Formula  Space group  Case  lab value  Theory  Remark  Calculated band-gap energy [eV]
Hf5Mn4Ru  P4/mmm  -  -  N12  -  0.00
NbIr2 intermetallic  C2/m  same cell size and shape as CrIr2  -  DFT-LDA  -  0.00
HfTi2S2Se4  P3m1  same cell size and shape as HfZr2S2Se4  -  HSE06+D3(BJ)  -  0.88
silver aluminum gallium telluride (Ag4AlGa3Te8)  P1  -  -  HSE06 hybrid DFT  -  1.34
P2TeS8  C2/m  -  -  HSE06+D3  -  1.78
W5Mo7  P2/m  -1% biaxial strain in the (001) plane  -  DFT (PBEsol)  -  0.00
AuAsSe  P2_1/m  under 3 GPa  -  HSE06 hybrid DFT  -  0.00
sodium iron ruthenium oxide (Na2FeRuO6)  R-3  -  -  r2SCAN meta-GGA  doubtful  0.00
CdSeO4  Pmn2_1  -  -  DFT (PBEsol)  -  2.04
silver oxide (Ag2O3)  Fdd2  (100) biaxial strain, ε = +1%  -  HSE06 hybrid DFT  -  1.71
hafnium selenide (HfSe2)  Pnma  -  HfSe2 (P-3m1): band gap 1.13 eV  DFT (PBEsol)  -  0.00
La2Hf2O5Se2  I4/mmm  -  -  DFT (PBEsol)  -  1.71